Simulation summary

We ran r2SCAN on SrGaTaO$_5$ (C2/c) and found that its m$_e$* at 11° from c is 0.59 mₑ, its electron effective mass along b is 1.0 mₑ and its conduction-band effective mass 11° off the bc-plane normal is 1.2 mₑ.
When C8H12Br2O (P-1) is calculated with r2SCAN+rVV10, the effective mass of electrons (5° from the normal to the a–c plane) is 1.6 mₑ, the effective electron mass at 6° to the [101] direction is 3.3 mₑ and the effective electron mass at 10° to the [10$\bar{1}$] direction is 8.0 mₑ.